Simulation summary

Crystal; Symmetry; System; Method; Remark; Result
cubic BaCl2; Fm-3m; -; GW (G₀W₀@PBE); -; computed smallest direct gap 7.845 eV
RuFeTe2Se2; P2/m; biaxial ε_∥ = +1.5%, (100) plane; HSE06; doubtful; computed band gap 0.71 eV
ScB4N5; R3m; -; PBEsol; -; "density 3.674 g/cm³; mean distance to the nearest neighbour 1.601 Å; lattice constant a 2.676 Å; lattice constant c 34.59 Å; mean distance from the Sc site to its 4 nearest neighbours 1.977 Å"
GeScInSe4; I-4m2; -; PBEsol; -; formation energy -0.75 eV/atom